A sheet of CoNbS4 (+1.5% uniaxial strain along a shortest lattice vector) was studied in HSE06 (remark: doubtful: the step to a band edge, which was taken from another method's bands, may not hold here), where its calculated electronic band gap equals 1.18 eV. ZrGe2SiO8 (space group Cmmm) was studied in PBEsol, where its lowest zone-centre optic mode frequency (negative when imaginary) equals -67.22 cm^-1, its one-third of the trace of the high-frequency dielectric tensor equals 4.535 and its direction-averaged n(0) equals 2.130. Within PET-OMat-S (machine-learned potential), monoclinic Fe₃Ni₄ (space group C2/m) (-3% (100) biaxial strain) is found to have a total energy per atom referenced to zero strain of 11.20 meV atom⁻¹ and an average of the two in-plane principal stresses (tension taken as positive) of -2.895 GPa. Within MACE-MPA-0+D3(BJ) (machine-learned potential), monoclinic AlO₆Y₃ (space group Cm) (remark: without LO-TO splitting) is found to have a highest Γ-point phonon frequency of 717 cm^-1.